Simulation summary

We ran r²SCAN+rVV10 on a substrate-free Hf0.5Zr0.5O2 film with a thickness of 6 cation layers, cut parallel to the (100) plane of the polar Pca21 crystal (polarized along c, alternating planes of hafnium and zirconium, 2 oxygen per 26 Å² of each face exchanged one-to-one for NH) (remark: not checked against measurements) and found that its mean M–(μ_3-O) bond distance on the face with positive bound charge is 2.08 Å and its ⟨q_Bader⟩ of O_3c at the positive polar surface is -1.32 e. When an unsupported (-111) nanosheet comprising 3 cationic layers of m-HfO2 (P21/c) (4 H2O adsorbed on each surface per 44 Å² cell) is calculated with r²SCAN+rVV10 (remark: not checked against measurements; some molecules are loosely bound and turn easily; sensitive to the arrangement of H), the average bond length of 3-fold coordinated O at the surface with the lower vacuum level is 2.11 Å, the Bader charge averaged over O sites bound to 3 cations on the face of lower vacuum level is -1.31 e, the average bond length of 4-fold coordinated O at the surface with the lower vacuum level is 2.18 Å, the Bader charge averaged over O sites bound to 4 cations on the face of lower vacuum level is -1.35 e, the average bond length d of OH with 1 cation neighbor on the lower-vacuum-level side is 2.15 Å and the average OH Bader charge on the termination with the lower vacuum level (species bound to 1 cation) is -0.68 e. When a free-standing (011) film of 8 cation layers cut from polar orthorhombic (Pca21) ZrO2 (polar axis c, with 1 × (O added as a peroxide) on each face per 38 Å² cell, faces named by its polarization as cut) is calculated with r²SCAN+rVV10 (remark: not checked against measurements; the film left that phase as it relaxed, and what it became depends on the search), the mean M–(μ_3-O) bond distance on the face with positive bound charge is 2.12 Å, the ⟨q_Bader⟩ of O_3c at the positive polar surface is -1.30 e, the mean bond length of peroxide O bound to 2 cations (at the polarization's positive face) is 2.22 Å and the mean Bader charge of peroxide O bound to 2 cations (at the polarization's positive face) is -0.69 e.